Calculated properties

Crystal; System; Method; Remark; Result
free-standing (001) slab of polar orthorhombic (Pca21) Hf0.5Zr0.5O2 with 6 cation layers; polar axis c, Hf and Zr in alternate planes, 1×2 cell, with 1 × (OH⁻ added on the positive face and H⁺ added on the negative face) per 53 Å² cell; one-shot HSE06 on r²SCAN+rVV10 orbitals and geometries; "not checked against measurements; includes the effect of the field from its faces' net charge; rough, as the bare film leaves this phase"; energy change from the bare film (per pair of charges put on the faces, taking up H2O, negative if favorable) 0.560 eV
free-standing (111) slab of nonpolar orthorhombic (Pbcn) HfO2 with 5 cation layers; indexed on a 4.9 × 5.7 × 5.2 Å cell, with 2 H2O taken up on each face per 48 Å² cell; r²SCAN+rVV10; "this method missed its lab check; the bare film is only metastable; it may have no barrier to the lower form; only metastable"; energy change from the bare film (per H2O taken up, negative if favorable) -2.014 eV
free-standing (001) slab of polar orthorhombic (Pca21) ZrO2 with 6 cation layers; polar axis c, 1×2 cell, with 1 × (OH⁻ added on the positive face and H⁺ added on the negative face) per 53 Å² cell; HSE06 on r²SCAN+rVV10 geometries; "not checked against measurements; includes the effect of the field from its faces' net charge; rough, as the bare film leaves this phase"; energy change from the bare film (per pair of charges put on the faces, taking up H2O, negative if favorable) 0.399 eV